Simulation summary

An N atom (bonded to H and 2 C) of gaseous ethylmethylamine (HNEtMe) (isolated gas-phase molecule) was studied in CCSD(T) with a fixed core hole on r²SCAN+rVV10 geometries, where its N 1s CLS relative to N coordinated to 3 H in an isolated NH3 molecule equals -0.84 eV. An N atom (in C3H11AlNO3; bonded to 3 C and Al) of the adsorbed product of the step O-AlH2(NMe3)* + O3 → O-AlH(NMe3)(OOOH)* (earlier: AlH3(NMe3) binds at O-H and loses H as H2) on (101) face of alpha-cristobalite SiO2 carrying 4.9 hydroxyls per square nanometre as single silanols (0.61 nm⁻² coverage) was studied in HSE06 ΔSCF on r²SCAN+rVV10 geometries (remark: not checked against measurements; the product may have lower forms), where its core-level N 1s binding-energy shift (relative to N bonded to 3 C and Al in gaseous AlH3(NMe3)) equals 0.40 eV. Within r²SCAN ΔSCF on r²SCAN+rVV10 geometries, an N atom (bonded to 2 C and Hf, and to Ir of the surface; one of 2 alike) of intact adsorbed Hf(NEtMe)4 on clean Ir(111) (0.63 nm⁻² coverage) (remark: not checked against measurements) is found to have a core-level N 1s binding-energy shift (relative to N bonded to 2 C and Hf in gaseous Hf(NEtMe)4, after adding the adsorbate-free surface's work function) of 0.69 eV, an initial-state part of the N 1s shift (relative to N bonded to 2 C and Hf in gaseous Hf(NEtMe)4, after adding the adsorbate-free surface's work function) of 3.12 eV and a final-state (screening) part of the N 1s shift (relative to N bonded to 2 C and Hf in gaseous Hf(NEtMe)4, after adding the adsorbate-free surface's work function) of -2.43 eV. An N atom (in C6H16HfN2; bonded to 2 C and Hf, and to Zr of the surface) of the adsorbed product of the step O-H* + O-Hf(NEtMe)3* → (O)2Hf(NEtMe)2* + HNEtMe (earlier: Hf(NEtMe)4 binds at O-H and loses NEtMe as HNEtMe) on hydroxylated monoclinic ZrO2(001) surface (7.5 bridging OH/nm²) (0.93 nm⁻² coverage) was studied in PBEsol ΔSCF on r²SCAN+rVV10 geometries (remark: not checked against measurements; the product may have lower forms), where its N 1s binding energy shift vs. N bound to 2 C and Hf in gaseous TEMAH equals -0.13 eV. Within HSE06 ΔSCF on r²SCAN+rVV10 geometries, an N atom (in C4H13N2Si; bonded to 2 C and Si) of the adsorbed product of the step O-H* + SiH(NMe2)3 → O-SiH(NMe2)2* + HNMe2 on OH/H-terminated Ge(100)-(2×1) (one of each per dimer, all OH on the same side of the dimer row) (0.78 nm⁻² coverage) (remark: not checked against measurements; the product may have lower forms) is found to have a shift in nitrogen 1s binding energy from that of nitrogen bonded to 2 C and Si in tris(dimethylamino)silane vapour of -0.78 eV. An N atom (bonded to 5 Ta at 2.11 to 2.28 Å; 2.5 Å from the defect's centre; in the electrode's outer plane) at interstitial O (1.9 Å into the amorphous HfO2 from the electrode's outer plane) in a stack of TaN(001)/a-HfO2/TaN(001) (+4.8 O/nm²) was studied in LAK ΔSCF on r²SCAN geometries (remark: atoms' shifts narrowly missed their lab check; one small model of the interface; the stack has a lower, rebuilt form; includes a wider rearrangement of the stack), where its N 1s BE shift vs. the same atom without the defect equals -0.35 eV. An N atom (bonded to 2 C and Ta; N-C 1.45 to 1.46 Å, N-Ta 2.05 Å) of intact adsorbed Ta(NMe2)5 on clean (010)-oriented NiSi surface (Pnma convention, b shorter than a and c) (0.44 nm⁻² coverage) was studied in PBEsol ΔSCF on r²SCAN+rVV10 geometries (remark: not checked against measurements; the thin slab distorts; the surface is metastable, as it has a lower form; at best metastable, as a reacted form is lower; a charge-transfer final state, so the main line may lie higher), where its core-level N 1s binding-energy shift (relative to N bonded to 2 C and Ta in gaseous Ta(NMe2)5, a mean over 5 such atoms, after adding the adsorbate-free surface's work function) equals 0.63 eV. Within PBEsol ΔSCF on r²SCAN geometries, the Mo interstitial in GaN (gallium nitride) (charge +4, atom: N with 1 Mo at 1.75 Å and 3 Ga at 2.03 to 2.21 Å, 1.8 Å from the defect) (remark: such values missed their lab check) is found to have a binding-energy shift of the N 1s photoemission peak from its position in the defect-free material of 2.68 eV. An N atom (bonded to 2 Si at 1.69 to 1.75 Å and 1 Al at 1.76 Å; bonded to the added Al; 3.0 Å into the amorphous Si3N4 from the interface) at a Si dangling bond (backed by three N) with Al in place of the Si (charge 0; 1.8 Å into the amorphous Si3N4 from the interface) in a stack of SiO2/Si3N4 was studied in HSE06 ΔSCF (remark: atoms' shifts narrowly missed their lab check; one small model of the interface), where its N 1s BE shift vs. the same atom without the defect equals -0.36 eV. An N atom (bonded to 3 H, and to Ta of the surface) of intact adsorbed NH3 on bare cubic TaN(100), distorted (coverage 0.65 per nm²) was studied in r²SCAN ΔSCF on r²SCAN+rVV10 geometries (remark: not checked against measurements; the thin slab distorts; the surface is metastable, as it has a lower form; the slab is probably too thin, so it may be 0.4 eV off), where its XPS chemical shift of N 1s vs. N bonded to 3 H in NH3(g) (adsorbate-free surface work function added) equals -1.12 eV, its initial-state N 1s binding energy shift (vs. N bound to 3 H in gaseous NH3, work function of the adsorbate-free surface added) equals 2.32 eV and its final-state (FS) term of the N 1s CLS (ref. N bound to 3 H in NH3 gas, adsorbate-free surface WF added) equals -3.44 eV. Within r²SCAN ΔSCF on r²SCAN+rVV10 geometries, an N atom (bonded to 2 C and Si, and to Pt of the surface) of intact adsorbed SiMe3(NMe2) on clean Pt(111) (0.94 nm⁻² coverage) (remark: not checked against measurements) is found to have a core-level N 1s binding-energy shift (relative to N bonded to 2 C and Si in gaseous SiMe3(NMe2), after adding the adsorbate-free surface's work function) of 0.92 eV, a N 1s BE shift (initial-state only, adsorbate-free surface WF added, vs. N bound to 2 C and Si in TMSDMA gas) of 3.85 eV and a N 1s binding energy shift due to final-state screening (reference: nitrogen attached to 2 C and one Si in an isolated SiMe3(NMe2) molecule, after addition of the work function of the surface without adsorbate) of -2.93 eV. An N atom (bonded to 2 H and C, and to Mo of the surface; donating an H bond to O) of intact adsorbed (3-aminopropyl)triethoxysilane on bare Mo(110) (coverage 0.65 per nm²) was studied in RPBE ΔSCF on r²SCAN+rVV10 geometries (remark: not checked against measurements), where its core-level N 1s binding-energy shift (relative to N bonded to 2 H and C in gaseous APTES, after adding the adsorbate-free surface's work function) equals 0.06 eV.